PBE0-D3(BJ)//ωB97X-D3(BJ) run on reaction of WBr5 with HCOOH to form W(HCOO)Br4 and HBr in the gas phase (remark: the same calculation in ωB97M-V missed its lab check on activation energies; strong spin-orbit coupling is left out) finished: H(TS) − H(separated reactants) at 298 K on the doublet (S = 1/2) surface = 13.4 kJ/mol